DFT results

Cs2HfBr5I (I4mm), +2% uniaxial strain along [110], other dimensions held | r²SCAN (remark: without LO-TO splitting) | top zone-centre optical mode 195 cm^-1
NaTl3Br4 (Cmmm) | r²SCAN | wavenumber of the lowest-lying optical phonon at the Brillouin zone centre (negative if imaginary) 21.93 cm^-1 | mean high-frequency relative permittivity 4.128 | n_∞ (orientational average) 2.032
Hf3TiCN3 (Pm-3m) | GGA-PBEsol (remark: without LO-TO splitting) | top zone-centre optical mode 612 cm^-1
BeAg2GeSe4 (I-4) | PET-OMat-S (machine-learned potential) | C44 23.62 GPa | Poisson's ratio (Hill) 0.338 | polycrystalline longitudinal sound velocity 3.827 km s⁻¹ | S-wave velocity of the polycrystalline material 1.895 km s⁻¹ | θ_D from elastic constants 220.7 K